Computed values

compound  symmetry  theory  electronic DOS in a window of about ±0.4 eV centered on the Fermi energy [states/eV per atom]
TaNb3W4  Pmmm  AM05  0.742